First-principles data

unsupported (011) nanosheet comprising 8 cationic layers of orthorhombic Pca21-Hf0.5Zr0.5O2, spontaneous polarization along c, Hf and Zr on alternating atomic planes, 1 × 2 lateral cell, positive face gains and negative face loses 1 O²⁻ per 75 Å² by r2SCAN+rVV10 (remark: not checked against measurements) → spacing between cation layers 7 and 8 (counted from the polarization's positive face) 1.603 Å
a free-standing (101) film of 8 cation layers cut from polar orthorhombic (Pca21) ZrO2, polar axis c, with 1 HCl taken up on each face per 37 Å² cell, faces named by its polarization as cut by r2SCAN+rVV10 (remark: not checked against measurements; the film left that phase as it relaxed, and what it became depends on the search) → spacing between cation layers 7 and 8 (counted from the polarization's positive face) 1.550 Å
substrate-free cubic CeO2 film (Fm-3m fluorite phase, (110) orientation, 8 cation layers), HF coverage of 2 per 42 Å² on each side by r2SCAN+rVV10 (remark: not checked against measurements; sensitive to the arrangement of H) → spacing between cation layers 7 and 8 (counted from the face with the higher vacuum level) 1.807 Å
suspended 8-cation-layer-thick membrane cut parallel to the (101) plane of polar orthorhombic HfO2 (Pmn2_1), indices referred to a 3.4 × 5.1 × 3.8 Å cell, clean surfaces, faces labeled by the as-cut polarization by r2SCAN+rVV10 (remark: not checked against measurements; the film left that phase as it relaxed, and what it became depends on the search) → spacing between cation layers 7 and 8 (counted from the polarization's positive face) 2.533 Å
unsupported w-GaN(0001) film (P6_3mc, 10 cation layers), (2×2) surface cell of 35 Å², F⁻ added to the positive face and H⁺ to the negative face, 3 of each by r2SCAN+rVV10 (remark: not checked against measurements) → spacing between cation layers 7 and 8 (counted from the polarization's positive face) 2.592 Å, spacing between cation layers 8 and 9 (counted from the polarization's positive face) 2.592 Å, spacing between cation layers 9 and 10 (counted from the polarization's positive face) 2.597 Å
freestanding (110)-oriented film of rocksalt AlN (Fm-3m, 16 cation layers thick), pristine surface by r2SCAN+rVV10 (remark: not checked against measurements) → spacing between cation layers 7 and 8 (counted from the surface, mean of both faces) 1.423 Å, spacing between cation layers 8 and 9 (counted from the surface, mean of both faces) 1.427 Å
free-standing rutile (P42/mnm) GeO2(001) slab with 16 cation layers, pristine surface by r2SCAN+rVV10 (remark: not checked against measurements) → spacing between cation layers 7 and 8 (counted from the surface, mean of both faces) 1.422 Å, spacing between cation layers 8 and 9 (counted from the surface, mean of both faces) 1.450 Å